Simulation summary

Hf2ZrIn [I4/mmm] by DFT-r2SCAN → ε_1 at 633 nm 4.5, ε″(633 nm) 22
Ta2Ga5 [P4/mbm] by DFT-r2SCAN → ε_1 at 633 nm 3.0, ε″(633 nm) 24
Mg3ZnAl [C2/m] by DFT-r2SCAN → ε_1 at 633 nm -30, ε″(633 nm) 34
Pt2PdGa [Fmmm] by DFT-r2SCAN → ε_1 at 633 nm -2.1, ε″(633 nm) 38
LaAlGe [P6_3/mmc] by DFT-r2SCAN → ε_1 at 633 nm -2.2, ε″(633 nm) 12
Mg3In4 [I4/mmm] by DFT-r2SCAN → ε_1 at 633 nm -38, ε″(633 nm) 19
MgNbCo2 [Fm-3m] by DFT-r2SCAN → ε_1 at 633 nm 9.6, ε″(633 nm) 31
LaAu11Al [C2/m] by DFT-r2SCAN → ε_1 at 633 nm -12, ε″(633 nm) 16
YSc2Ag4Si4 [Immm] by DFT-r2SCAN → ε_1 at 633 nm 8.9, ε″(633 nm) 21
SrPt2Zn2 [I4/mmm] by DFT-r2SCAN → ε_1 at 633 nm -13, ε″(633 nm) 14
ordered Ta2Sn0.5Ge0.5C [P-6m2] by DFT-r2SCAN → ε_1 at 633 nm -0.91, ε″(633 nm) 19
MgNiIn3 [P2_1/m] by DFT-r2SCAN → ε_1 at 633 nm -14, ε″(633 nm) 26
Ti5ZnBi3 [P6_3/mcm] by DFT-r2SCAN → ε_1 at 633 nm 2.4, ε″(633 nm) 17
Mg3Pd3In2 [Immm] by DFT-r2SCAN → ε_1 at 633 nm -17, ε″(633 nm) 18
NiCu2Au2 [C2/m] by DFT-r2SCAN → ε_1 at 633 nm -11, ε″(633 nm) 19
YCoB4 [I4/mmm] by DFT-r2SCAN → ε_1 at 633 nm 6.9, ε″(633 nm) 25
Mg2Rh2Ge [Immm] by DFT-r2SCAN → ε_1 at 633 nm -2.0, ε″(633 nm) 10
Sr4CuFe3O12 [Im-3m] by r2SCAN+U → ε_1 at 633 nm 1.9, ε″(633 nm) 3.4
ZrCu2Ga3 [Cmmm] by DFT-r2SCAN → ε_1 at 633 nm 5.6, ε″(633 nm) 19
CaMg2Au2Al2 [R-3m] by DFT-r2SCAN → ε_1 at 633 nm -6.1, ε″(633 nm) 6.8
Rh5Zn4Sn [P4/mmm] by DFT-r2SCAN → ε_1 at 633 nm -1.9, ε″(633 nm) 17
VWRh6 [P-6m2] by DFT-r2SCAN → ε_1 at 633 nm 14, ε″(633 nm) 58
La3NiIn [C2/m] by DFT-r2SCAN → ε_1 at 633 nm -3.4, ε″(633 nm) 23
Zr3N2 [Immm] by DFT-r2SCAN → ε_1 at 633 nm -1.3, ε″(633 nm) 25
Sc3IrIn2 [Cmmm] by DFT-r2SCAN → ε_1 at 633 nm 2.4, ε″(633 nm) 18
Sr2Ag3In6 [P-62m] by DFT-r2SCAN → ε_1 at 633 nm -7.9, ε″(633 nm) 22
SrPdGa3 [Cmcm] by DFT-r2SCAN → ε_1 at 633 nm -9.4, ε″(633 nm) 21
La3NiC4 [C2/m] by DFT-r2SCAN → ε_1 at 633 nm -4.5, ε″(633 nm) 9.7
Ag2Sn [I4/mmm] by DFT-r2SCAN → ε_1 at 633 nm -7.5, ε″(633 nm) 17
AgGaSn [Cm] by DFT-r2SCAN → ε_1 at 633 nm -28, ε″(633 nm) 27
Ti5TaCo4 [P4/mmm] by DFT-r2SCAN → ε_1 at 633 nm 8.4, ε″(633 nm) 20
YScZr2As4 [P2/m] by DFT-r2SCAN → ε_1 at 633 nm 6.7, ε″(633 nm) 8.9